* trigonal NbSnPtS6 (P3m1), Ta substitutional on Pt (TaPt), 1/4 substitution: r2SCAN+rVV10 mean density of states in a window of roughly ±0.4 eV centred on E_F 0.335 states/eV per atom
* tetragonal MgCoB (P4/nmm), neutral Mg vacancy (VMg), supercell of 24 atoms: r2SCAN+rVV10 mean density of states in a window of roughly ±0.4 eV centred on E_F 0.350 states/eV per atom
* Au3Sb2 (Pbam), (010) surface, 12.6 Å film: r2SCAN average distance from each atom to its closest neighbor 2.654 Å, film thickness (nucleus to nucleus) 11.40 Å, shortest interatomic distance d_min 2.609 Å
* cubic CaPt4Ag (F-43m), neutral Ag-on-Pt antisite defect (AgPt), supercell of 24 atoms: PBEsol mean density of states in a window of roughly ±0.4 eV centred on E_F 0.552 states/eV per atom
* orthorhombic Ir5Al6 (Immm): SevenNet-0 (machine-learned potential) bulk elastic modulus 165 GPa
* trigonal GaAl3As3Sb (P3m1), (11-20) face, 10.2-Å-thick slab: MS-PBEl VBM depth below vacuum 5.10 eV
* orthorhombic Cu4MnHgGe2Te8 (Amm2): PBEsol theoretical E_g 0.00 eV
* monoclinic LaRh2CoB (P2/m): HSE06 (remark: doubtful: the cells may be in different spin or electronic states, so their differences needn't come from the stated change) mean density of states in a window of roughly ±0.4 eV centred on E_F 0.266 states/eV per atom, spin polarization ratio near the Fermi energy -30.99 %, highest spin moment of any atom 1.743 μB
* tetragonal Ti2RhSi2 (P4/mbm): PBEsol mean density of states in a window of roughly ±0.4 eV centred on E_F 0.570 states/eV per atom
* BaPd2Ga (R-3m): PBEsol mean atomic volume 22.8 Å³ per atom
* tetragonal WPt5Zn4 (P4/mmm): PET-OMAD-S (machine-learned potential) formation energy from the elements -0.49 eV/atom
* cubic RuFeIrSi (F-43m), (110) face, 4.2-Å-thick slab: HSE06 theoretical E_g 0.00 eV